We ran r2SCAN+rVV10 on the etch step H(g) → H (on the site's own Si), with the surface's Ge-Si parted (the first reaction of H• near the Si-Si dimer bond of (*Ge)(*Si)(*SiH)SiH; Ge in place of one of the site's Si neighbours) on Si(100)-(2×1), with one H on each dimer atom (1.18 nm² cell) (remark: this method missed its lab check on barriers; another bond may react more easily; no saddle was found; semilocal DFT tends to lower or remove radicals' barriers) and found that its reaction barrier with respect to the path's starting point is 0.00 eV. When the reaction O-H* + SiMe3(OMe) → O-SiMe3* + MeOH (first ligand exchange) on hydroxylated (101) surface of α-cristobalite SiO2, 4.9 OH nm⁻², all single silanols (1.63 nm² cell) is calculated with r2SCAN+rVV10 (remark: this method missed its lab check on barriers), the activation energy from the adsorbed state is 1.30 eV, the apparent activation energy (TS relative to the separated reactants) is 0.47 eV and the energy barrier of the reverse surface reaction, from adsorbed products is 1.74 eV. We ran r2SCAN+rVV10 on the reaction Cl* + H* → HCl(g) (recombinative desorption) at facing atoms of two dimer rows (Si-Cl and Ge-H) on otherwise clean Si(001)-2×1 (2.36 nm² cell) (remark: this method missed its lab check on barriers; a state with two lone dangling bonds may have a lower, spin-polarized form) and found that its ΔE‡ is 1.97 eV, its energy barrier of the reverse surface reaction, from adsorbed products is 0.07 eV and its Ea,overall incl. desorption (largest energy increase from any state to a later one) is 2.29 eV. We ran ωB97M-V//r2SCAN+rVV10 with a CCSD(T) cluster correction on the etch step (*N)SiF3 + H2O(g) + H2O(g) → *NH + H2O(g) + SiF3(OH)(g) (H2O breaking the last Si-N back bond, with a second H2O as the proton's relay; once the site has reacted with 2 HF; the site also has a dative bond) on β-Si3N4(0001) passivated by 6.0 NH2 and 6.0 NH per nm² (1.50 nm² cell) (remark: r2SCAN+rVV10 missed its lab check on barriers; a higher saddle may lie on the way; other bonds change too; the reference surface relaxed to a lower form) and found that its activation energy from the adsorbed state is 1.27 eV and its energy of the transition state relative to the isolated reactants is 0.21 eV. We ran rev-vdW-DF2//r2SCAN+rVV10 on the reaction MoF6 → MoF5* + F* (with one of the surface's O pulled off it and onto the Mo in the product's settled form) on amorphous HfO2 slab terminated by 6.7 F per nm² (1.19 nm² cell) (remark: r2SCAN+rVV10 missed its lab check on barriers; includes a rearrangement of the surface; one patch of a glass that a learned potential made; the slab has a lower form) and found that its activation barrier from the adsorbed state is 0.05 eV.